Computed values

Calculations on WRe$_2$CN in R3m, no. 160 with r2SCAN meta-GGA yield a density ρ of 17.61 g/cm3, an atomisation energy per atom of 7.17 eV atom⁻¹ and a DOS(E$_F$) of 0.319 per eV per atom.
Calculations on AsTeCl in P3c1, no. 158 with r2SCAN+rVV10 yield a net spin moment of 0.00 μ_B/atom.
With r2SCAN meta-GGA, we obtain for YFe$_{10}$Ge$_2$ in Immm, no. 71 an average volume per atom of 13.4 A^3/atom.
Calculations on Sc2NiCu in Pm-3m with r2SCAN meta-GGA yield a density ρ of 5.43 g/cm3, an energy relative to competing phases of 3 meV atom⁻¹, an atomisation energy per atom of 4.52 eV atom⁻¹ and a DOS(E$_F$) of 0.72 per eV per atom.
Calculations on FeCoSb$_2$ in P-3m1, no. 164 with r2SCAN meta-GGA yield a calculated band-gap energy of 0.00 eV.
Calculations on RbFe$_5$Ti$_5$F$_{36}$ in P2/m, no. 10 with r2SCAN+U yield a net spin moment of 0.00 μ_B/atom.
With r2SCAN+rVV10, we obtain for CuSbSe2 in Pm an average volume per atom of 24.7 A^3/atom.
With r2SCAN+U, we obtain for Cu2BeO3 in Cmc21 an energy by which the lowest altermagnetic ordering is favored over its best non-AM competitor of -89.5 meV per magnetic atom.